DFT results

Within r²SCAN, monoclinic GaAlAg₂S₄ (No. 12) (remark: doubtful) is found to have a CBM effective mass of 0.38 m_0.

A (010)-oriented surface of orthorhombic lithia (No. 62) (film thickness 9.3 Å) was studied in HSE, where its calculated direct band gap equals 3.768 eV.

triclinic Ga₂Ag₄Mg₂OF₁₃ (No. 1) (closely spaced impurity pair) was studied in PBE0 (remark: doubtful: it includes the strain energy of another functional's geometry), where its pair association energy (negative favors association) equals 0.310 eV.

A (001)-oriented surface of orthorhombic AuLaS₂ (No. 51) (film thickness 11.5 Å) was studied in r²SCAN+rVV10+SOC, where its conduction band minimum below the vacuum level equals 3.6 eV.

A neutral Sn-on-In antisite in Ni3InSnS2 (R-3m) (28-atom cell) was studied in optB88-vdW, where its electronic DOS in a window of about ±0.4 eV centered on the Fermi energy equals 0.510 states/eV per atom.

monoclinic PtBa₆As₂ (No. 12) was studied in rMS-RPBEl, where its electronic DOS in a window of about ±0.2 eV centered on the Fermi energy equals 0.591 states/eV per atom.

LaAg4Zn (F-43m) was studied in LDA, where its electronic DOS in a window of about ±0.4 eV centered on the Fermi energy equals 0.446 states/eV per atom.

Within PET-OMat-S (machine-learned potential), Se-site vanadium (site 1 of 2) in epsilon-indium monoselenide (1 of 16 replaced) (remark: doubtful: it includes the strain energy of another functional's geometry) is found to have an energy of substitution of 3.7 eV.

The (11-20) surface of Hf2CBi (P63/mmc) (5.1 Å film) was studied in AM05, where its electronic DOS in a window of about ±0.2 eV centered on the Fermi energy equals 0.600 states/eV per atom.

Ir-site Sb in tetragonal BiIrBa₂N (No. 123) (1 of 6 replaced) was studied in r²SCAN, where its a equals 6.150 angstrom, its lattice parameter c equals 3.850 angstrom, its avg. dopant–NN distance (2 neighbors) equals 2.291 angstrom and its change in cell volume per atom equals 2.763 %.

Within r²SCAN+rVV10, a (100)-oriented surface of trirutile nickel tantalate (film thickness 7.1 Å) is found to have a calculated electronic band gap of 1.9 eV.

S-site I (site 4 of 4) in 8H-zinc sulphide (12.5% I-doped) was studied in r²SCAN (remark: doubtful: the moment doesn't fit the electron count, so bands are partly filled on this k-mesh), where its calculated largest eigenvalue gap in the neighborhood of the Fermi level equals 0.983 eV and its calculated highest occupied to lowest unoccupied eigenvalue gap equals 0.000 eV. Experiment gives undoped ZnS (8H, P63mc) a band gap of 3.83 eV.

The neutral Ni vacancy in tetragonal Al₅Ni₂CoRu₂ (No. 123) (40-atom supercell, referenced to the pure elements) was studied in GGA-PBEsol, where its formation energy E_f equals 1.6 eV.

A (100)-oriented surface of tetragonal USiS (No. 129) (film thickness 3.7 Å) was studied in GGA-PBEsol, where its surface energy equals 1.4 J m-2.

A (010)-oriented surface of orthorhombic TlO₄Cl (No. 62) (film thickness 8.6 Å) was studied in GGA-PBEsol, where its calculated electronic band gap equals 4.5 eV.

Within GW (G₀W₀@r²SCAN), tetragonal Bi₂Mg₂NaK (No. 99) is found to have a calculated electronic band gap of 1.0 eV.